Calculated properties

1. an intermediate of the gas-phase protolysis NbBr5 + N2H4 → Nb(NH2NH)Br4 + HBr, singlet, whose only reacting bonds are the old H-N and the new Nb-N: ωB97X-D3(BJ) Nb–Br distance (bond broken in the reaction) 4.13 Å, Nb–Br Mayer BO (bond cleaved in the reaction) 0.06, H–N distance (bond broken in the reaction) 1.07 Å, H–N Mayer BO (bond cleaved in the reaction) 0.78, Nb–N distance (bond formed in the reaction) 2.17 Å, niobium-nitrogen bond order from Mayer analysis for the bond that the reaction forms 1.26
2. product adduct of the vapor-phase abstraction step NbBr5 + CH3 → NbBr4 + CH3Br, spin doublet: ωB97X-D3(BJ) Nb–Br distance (bond broken in the reaction) 2.79 Å, Nb–Br Mayer BO (bond cleaved in the reaction) 0.42, C–Br distance (bond formed in the reaction) 1.93 Å, carbon-bromine bond order from Mayer analysis for the bond that the reaction forms 0.97
3. gaseous NbBr3⁺, doublet, cation of: niobium tribromide: ωB97X-D3(BJ) distance from central Nb to ligand Br 2.330 Å, angle Br-Nb-Br 118 °
4. the gas-phase ligand exchange NbBr5 + Si2H6 → NbHBr4 + SiH3SiH2Br: ωB97X-D3(BJ) bond length r(Nb–Br) (reactant 1, reacting bond) 2.45 Å, MBO(Nb–Br) for the reacting bond in the first reactant 1.16, Hirshfeld charge q_Nb in reactant 1 0.61 e, r(Si-H) for the reacting bond of reactant 2 1.49 Å, Si-H Mayer BO (reacting bond, reactant 2) 0.95, q_Hirshfeld(Si) at the reaction site in reactant 2 0.2 e